Calculated properties

| crystal | symmetry | system | method | result |
|---|---|---|---|---|
| BaPt2O6 | P-31m | (10-12) surface, ending in O over Pt | r2SCAN | outward shift δz of outer O atoms with respect to mid-slab -0.35 Å |
| Ca2SiO3(OH)2 | Pbca | (010) surface, ending in CaO2 over CaO | r2SCAN | outward shift δz of outer Ca atoms with respect to mid-slab -0.11 Å |
| AgMgSn2Te4 | P2/m | (001) surface, ending in half a plane of MgSn over Te | r²SCAN+rVV10 | outward shift δz of outer Mg atoms with respect to mid-slab -2.25 Å; outward shift δz of outer Sn atoms with respect to mid-slab -0.01 Å |
| TlSe-type InGaTe2 (101) | - | Te-terminated, with InGa beneath | r²SCAN+rVV10 | outward shift δz of outer Te atoms with respect to mid-slab 0.32 Å |
| Ba6Bi2Te3O18 (001) | Immm | terminated by 2 O, with BiTeO2 beneath | r2SCAN | outward shift δz of outer O atoms with respect to mid-slab -0.32 Å |
| SnC2O4 | C2/c | (20-3) surface, ending in O over C | r²SCAN+rVV10 | outward shift δz of outer O atoms with respect to mid-slab -0.52 Å |
| AgCdAlTe3 | Cm | (010) surface, ending in AgCdAlTe3 over AgCdAlTe3 | r²SCAN+rVV10 | outward shift δz of outer Al atoms with respect to mid-slab -0.70 Å; outward shift δz of outer Cd atoms with respect to mid-slab -0.61 Å; outward shift δz of outer Ag atoms with respect to mid-slab -0.69 Å |
| Ba2SnF8 | C2/m | (20-1) surface, ending in F over F and Ba | r2SCAN | outward shift δz of outer F atoms with respect to mid-slab 0.07 Å |
| Nb5S2 (001) | I4/mmm | S-terminated, with Nb beneath | r²SCAN+rVV10 | outward shift δz of outer S atoms with respect to mid-slab 0.01 Å |
| Ca2RhZn3 | R-3m | (0001) surface, ending in half a plane of Rh over Ca | r2SCAN | outward shift δz of outer Rh atoms with respect to mid-slab -0.69 Å |
| Cs2Zn(N3)4 (100) | Pca21 | terminated by a half layer of N, with N beneath | r2SCAN | outward shift δz of outer N atoms with respect to mid-slab -0.24 Å |
| Ba3Sc2O5S | P4/mmm | (001) surface, ending in half a plane of S over Ba | r2SCAN | outward shift δz of outer S atoms with respect to mid-slab -0.71 Å |
| Y2ScN3 | Immm | (103) surface, ending in Y2ScN3 over Y2ScN3 | r2SCAN | outward shift δz of outer N atoms with respect to mid-slab -0.10 Å; outward shift δz of outer Y atoms with respect to mid-slab 0.01 Å; outward shift δz of outer Sc atoms with respect to mid-slab -0.19 Å |
| BaAgSF | P4/nmm | (102) surface, ending in AgF over BaS | r2SCAN | outward shift δz of outer F atoms with respect to mid-slab 0.02 Å; outward shift δz of outer Ag atoms with respect to mid-slab -0.42 Å |
| InAlCl4 (100) | Pnma | Cl-terminated, with AlCl2 and In beneath | r²SCAN+rVV10 | outward shift δz of outer Cl atoms with respect to mid-slab -0.56 Å |
| Ca3InN3 (111) | Cmcm | Ca-terminated, with CaN beneath | r2SCAN | outward shift δz of outer Ca atoms with respect to mid-slab -0.26 Å |
| Bi3AlO6 | Cmc21 | (110) surface, ending in O over Bi, O and Al | r2SCAN | outward shift δz of outer O atoms with respect to mid-slab -0.40 Å |
| Ni5Ga3 | Cmmm | (110) surface, ending in half a plane of NiGa over Ni | r2SCAN | outward shift δz of outer Ga atoms with respect to mid-slab -0.01 Å; outward shift δz of outer Ni atoms with respect to mid-slab -0.27 Å |
| T-YNbO4 (101) | - | YO-terminated, with O, O, Nb, O, O, Nb, O, O, YO and O beneath | r2SCAN | outward shift δz of outer Y atoms with respect to mid-slab -0.28 Å; outward shift δz of outer O atoms with respect to mid-slab 0.10 Å |
| SrRh2P2 | I4/mmm | (001) surface, ending in half a plane of Sr over P | r2SCAN | outward shift δz of outer Sr atoms with respect to mid-slab -0.41 Å |
| monoclinic NiP2 (20-1) | - | P-terminated, with Ni beneath | r2SCAN | outward shift δz of outer P atoms with respect to mid-slab 0.04 Å |
| Cd3SeS2 (100) | Fdd2 | Cd3SeS2-terminated, with Cd3SeS2 beneath | r²SCAN+rVV10 | outward shift δz of outer Se atoms with respect to mid-slab 0.26 Å; outward shift δz of outer S atoms with respect to mid-slab 0.13 Å |
| Ba5Co5O14 (100) | C2 | Ba2CoO2-terminated, with O beneath | r²SCAN+U | outward shift δz of outer O atoms with respect to mid-slab -0.14 Å; outward shift δz of outer Co atoms with respect to mid-slab -0.34 Å |
| HfTi3N4 (110) | Cmmm | terminated by a half layer of Ti, with 2 N beneath | r2SCAN | outward shift δz of outer Ti atoms with respect to mid-slab -0.29 Å |